Formula; System; Functional; Remark; Thermodynamic charge-state transition energy (+5/+4) measured from the valence band top of amorphous InGa₃Zn₂O₈ [eV]; Thermodynamic charge-state transition energy (+4/+1) measured from the valence band top of amorphous InGa₃Zn₂O₈ [eV]
N-decorated O vacancy near the interface of amorphous Al₂O₃ on amorphous InGa₃Zn₂O₈; 1.2 Å from interface 1 on the amorphous Al₂O₃ side; HISS; "one site in one model; the passivant doesn't stay bonded at the defect; includes a wider rearrangement of the stack; an unsure charge correction; the same calculation in HSE06 missed its lab check"; 1.57; 2.00
an O vacancy with added N near the interface of amorphous HfO2 on amorphous InGa3Zn2O8; 1.4 Å into the amorphous InGa3Zn2O8 from interface 1; HSE; "one site in one model; the glass itself may hold the carrier; the passivant doesn't stay bonded at the defect; includes a wider rearrangement of the stack; its depth differs with its charge; this method missed its lab check"; 2.48; 2.59